PtPdAgB (R3m) | DFT-PBEsol | cell volume per atom 13.9 Å³ per atom
Ni<sub>8</sub>In<sub>2</sub>P (P4/mmm), Se<sub>P</sub> defect, sublattice concentration 1/4 | DFT-PBEsol | energy of substitution 1.65 eV
CaPtPdIn(110) slab (F-43m), 9.4 Å thick layer | DFT (r2SCAN) | calculated electronic band gap 0.00 eV
Li3Ba2TaN4 (C2/c), (001) surface, 4.8 Å film | DFT-PBEsol | calculated electronic band gap 1.32 eV
CdI<sub>2</sub>, V<sub>Cd</sub> (q = 0) defect in a sheet, periodic cell with 36 atoms | r2SCAN+D4 | ionisation energy 6.71 eV
ZrTiGe<sub>2</sub>Te<sub>2</sub> (P4mm), Hf<sub>Zr</sub> defect, sublattice concentration 1/4 | DFT-PBEsol | calculated energy separation between the highest filled and lowest empty states 0.000 eV
Ca<sub>4</sub>Pd<sub>3</sub>AuAl<sub>4</sub>Ge<sub>4</sub> (R3m) | PET-MAD-S 1.6 (machine-learned potential) | Debye temperature from elastic constants 301.7 K
TiWMo2Si8 (P4/mmm, no. 123), neutral W vacancy defect, 48-atom cell, from the pure elements | r2SCAN+SOC (remark: doubtful: it includes the strain energy of another functional's geometry) | energy of formation 3.98 eV
La<sub>3</sub>BiO<sub>6</sub> (R-3), P<sub>O</sub> defect (site 2 of 2), sublattice concentration 1/24 | hybrid DFT (HSE06) | energy of substitution 4.94 eV
CaSnO3 (R-3), Sc substituting for Ca, 1 in 14 | DFT (r2SCAN) | unit-cell parameter a 5.516 angstrom | unit-cell parameter c 15.17 angstrom | ⟨d<sub>NN</sub>⟩ (dopant site, 6-fold coordination) 2.190 angstrom | change in average atomic volume -0.351 %
In<sub>3</sub>P<sub>2</sub>Sb (Cm), Zn<sub>In</sub> defect (site 6 of 6), sublattice concentration 1/18 | SevenNet-0 (machine-learned potential) | energy of substitution -0.30 eV
Fe<sub>6</sub>GaGe (P-6m2), N<sub>i</sub> (q = 0) defect, pure-element reservoirs, 24-atom supercell | DFT (r2SCAN) | energy of formation 0.24 eV
Mg<sub>3</sub>N<sub>2</sub>(10-10) slab (P6<sub>3</sub>/mmc), 12.0 Å thick layer | HSE12 | electron affinity χ 2.53 eV
InGa5P2As4 (Cm), neutral In-on-Ga antisite (site 2 of 5), 36-atom cell, from the pure elements | OFR2 (remark: doubtful: it includes the strain energy of another functional's geometry) | energy of formation 0.23 eV
Ba<sub>2</sub>SrHf<sub>2</sub>O<sub>7</sub> (I4/mmm), V<sub>Hf</sub> (q = 0) defect, periodic cell with 24 atoms | DFT (r2SCAN) | total magnetic moment per cell 4 Bohr magnetons | max. atomic spin moment m<sub>s</sub> 0.880 Bohr magnetons
Ca2LaIr (Pnma), (010) surface, 9.6 Å film | HSE12s | average DOS within approximately ±0.2 eV of the Fermi level 0.744 states/eV per atom
CoPd3 (P4/mmm), (110) surface, 3.8 Å film | hybrid DFT (HSE06) | average DOS within approximately ±0.2 eV of the Fermi level 0.431 states/eV per atom | max. atomic spin moment m<sub>s</sub> 2.607 Bohr magnetons
FrInO<sub>2</sub> (I-42d) | DFT-PBEsol | cell volume per atom 21.3 Å³ per atom
LaY<sub>2</sub>ScP<sub>4</sub> (P2/m), Sn<sub>P</sub> defect (next to 1 La, 2 Sc and 3 Y), sublattice concentration 1/16 | mBEEF (remark: doubtful: it includes the strain energy of another functional's geometry) | energy of substitution 2.93 eV
SrY<sub>2</sub>F<sub>8</sub> (C2/m) | PET-MAD-S 1.6 (machine-learned potential) | bulk modulus 90 GPa
MgScRhPd(110) slab (F-43m), 11.2 Å thick layer | optB86b-vdW | work function Φ 4.18 eV
MgAg<sub>3</sub> (C2/m), V<sub>Ag</sub> (q = 0) defect (site 1 of 3), periodic cell with 32 atoms | DFT (r2SCAN) | average DOS within approximately ±0.4 eV of the Fermi level 0.255 states/eV per atom
Ag<sub>2</sub>SiTe<sub>3</sub> (Cc) | hybrid DFT (HSE06) | calculated minimum direct band gap 1.054 eV
Na<sub>2</sub>MnTiS<sub>4</sub> (P2/m), Cu<sub>Mn</sub> defect, sublattice concentration 1/4 | r2SCAN+rVV10 (remark: doubtful: it includes the strain energy of another functional's geometry) | energy of substitution 2.22 eV